r2SCAN+rVV10 predicts that In2TeSe in P-6m2 has a density of 5.58 g/cm³, an energy above competing phases of 19 meV/atom and a cohesive energy of 3.15 eV/atom.

r2SCAN predicts that Sc6Ga2N (scandium gallium nitride) in Fm-3m, cubic has a density of 4.16 g/cm³, an energy above competing phases of 67 meV/atom, a cohesive energy of 4.68 eV/atom and a states at Fermi level of 0.88 per eV per atom.

r2SCAN+D4 gives Ge5Te6 in R-3m, rhombohedral a density of 6.17 g/cm³, an energy above competing phases of 29 meV/atom and a states at Fermi level of 0.53 per eV per atom.

r2SCAN predicts that In2TeS4 in I4/m, tetragonal has a density of 4.31 g/cm³, an energy above competing phases of 47 meV/atom and a cohesive energy of 3.20 eV/atom.

r2SCAN predicts that Ga8O5(BO4)(BO3)3 in Cm has a density of 4.35 g/cm³, an energy above competing phases of 31 meV/atom and a cohesive energy of 5.51 eV/atom.

r2SCAN+rVV10 gives ZnInAsSe in R3m, rhombohedral a density of 5.44 g/cm³, an energy above competing phases of 49 meV/atom and a cohesive energy of 3.07 eV/atom.

r2SCAN+rVV10 gives K2GeTe4 in P21/c, monoclinic a density of 4.28 g/cm³, an energy above competing phases of 5 meV/atom and a cohesive energy of 2.93 eV/atom. As measured, K2GeTe4 (monoclinic) has a density of 4.23 g/cm³ (directly measured).

r2SCAN+rVV10 gives CsTa(PO4)2 in P-3, trigonal a density of 4.33 g/cm³, an energy above competing phases of -23 meV/atom and a cohesive energy of 5.97 eV/atom.

r2SCAN+U gives SnVO2 in C2/m a density of 6.14 g/cm³, an energy above competing phases of 111 meV/atom and a states at Fermi level of 0.12 per eV per atom.

r2SCAN gives Ba3Sc2O5Cl2 in I4/mmm a density of 4.96 g/cm³, an energy above competing phases of -16 meV/atom and a cohesive energy of 5.95 eV/atom.

PBEsol gives CaNbO3 (calcium niobium oxide) in Pnma, orthorhombic a density of 4.98 g/cm³, an energy above competing phases of 54 meV/atom and a states at Fermi level of 0.33 per eV per atom.

r2SCAN gives V8MoCr2 in C2/m a density of 7.01 g/cm³, an energy above competing phases of 30 meV/atom, a cohesive energy of 4.56 eV/atom and a states at Fermi level of 1.08 per eV per atom.

r2SCAN+U gives MnF2 in Pbcn a density of 3.99 g/cm³ and an energy above competing phases of -210 meV/atom. In the lab, it shows a density of 3.99 g/cm³ (orthorhombic high-pressure phase (II), X-ray density, X-ray diffraction).

r2SCAN predicts that Ag3ZrTe4 (silver zirconium telluride) in Pm, monoclinic has a density of 6.68 g/cm³, an energy above competing phases of 119 meV/atom, a cohesive energy of 3.27 eV/atom and a states at Fermi level of 0.28 per eV per atom.

r2SCAN predicts that CaZrGeO5 in P-1, triclinic has a density of 4.43 g/cm³, an energy above competing phases of 13 meV/atom and a cohesive energy of 6.18 eV/atom.

r2SCAN gives alpha-BaZn2As2 in Pnma a density of 5.99 g/cm³, an energy above competing phases of -113 meV/atom and a cohesive energy of 2.98 eV/atom.

r2SCAN gives Ag2BeSiSe4 in I-4, tetragonal a density of 5.29 g/cm³, an energy above competing phases of 17 meV/atom and a cohesive energy of 3.52 eV/atom.

r2SCAN+rVV10 predicts that In3GaTe4 in I-42m has a density of 6.19 g/cm³, an energy above competing phases of 76 meV/atom, a cohesive energy of 2.98 eV/atom and a states at Fermi level of 0.03 per eV per atom.

r2SCAN predicts that the Li-Ir-Zn compound Li5IrZn2 in R-3m, rhombohedral has a density of 4.91 g/cm³, an energy above competing phases of 19 meV/atom, a cohesive energy of 2.43 eV/atom and a states at Fermi level of 0.36 per eV per atom.

r2SCAN gives Sr4N2IBr in R-3m, rhombohedral a density of 4.71 g/cm³, an energy above competing phases of 2 meV/atom and a cohesive energy of 3.83 eV/atom.

r2SCAN predicts that D019 Co3Pt has a density of 12.87 g/cm³, an energy above competing phases of -49 meV/atom, a cohesive energy of 5.08 eV/atom and a states at Fermi level of 0.49 per eV per atom.

r2SCAN+U+rVV10 gives Tl2Ni(H2P2O7)2·2H2O in P-1, triclinic a density of 4.06 g/cm³ and an energy above competing phases of -5 meV/atom.

r2SCAN+U gives RbMnF4 (rubidium manganese fluoride) in P21/c, monoclinic a density of 3.90 g/cm³ and an energy above competing phases of -23 meV/atom.

revTPSS predicts that C49 TiSi2 in Cmcm has a density of 4.15 g/cm³ and a states at Fermi level of 0.26 per eV per atom. Experimentally, it has a density of 3.85 g/cm³ (C49, X-ray).

r2SCAN+D4 gives P4O6S4 in I-4c2, tetragonal a density of 2.15 g/cm³ and an energy above competing phases of 27 meV/atom.

r2SCAN gives Ti4AlSb2 in I4/mcm a density of 5.62 g/cm³, an energy above competing phases of 53 meV/atom, a cohesive energy of 4.42 eV/atom and a states at Fermi level of 0.59 per eV per atom.

r2SCAN+rVV10 gives In5Se6 in C2/m a density of 6.29 g/cm³, an energy above competing phases of 32 meV/atom, a cohesive energy of 3.31 eV/atom and a states at Fermi level of 0.21 per eV per atom.

r2SCAN+rVV10 gives antifluorite Li2S in Fm-3m a density of 1.67 g/cm³, an energy above competing phases of -793 meV/atom and a cohesive energy of 3.62 eV/atom. As measured, Li2S (Fm-3m) has a density of 1.66 g/cm³ and a cohesive energy of 3.59 eV per atom (heats of formation).

r2SCAN predicts that TiFeSb in F-43m has a density of 6.94 g/cm³, an energy above competing phases of 22 meV/atom, a cohesive energy of 4.32 eV/atom and a states at Fermi level of 0.40 per eV per atom.

r2SCAN predicts that Y2IrO6 (yttrium iridium oxide) in P212121, orthorhombic has a density of 6.40 g/cm³, an energy above competing phases of 5 meV/atom and a cohesive energy of 6.09 eV/atom.

r2SCAN+U+rVV10 gives Cu3(SeO3)2F2 in C2/m, monoclinic a density of 4.72 g/cm³ and an energy above competing phases of 68 meV/atom.

r2SCAN predicts that SrMnO2 (strontium manganese oxide) in P2/c, monoclinic has a density of 4.89 g/cm³, an energy above competing phases of 140 meV/atom and a cohesive energy of 5.02 eV/atom.